{"formula": "wurtzite GaN", "sg": "P63mc", "case": "N on Ga's site, charge 0, C3v symmetry", "xc": "DFT (r2SCAN)", "remark": "the structure may be metastable in r2SCAN; further local modes may be missing; may depend on the cell's size and k-points", "mean separation of the defect's nitrogen atom from 3 neighbouring nitrogen atoms [Å]": 1.551, "net μ_spin [μ_B]": 0}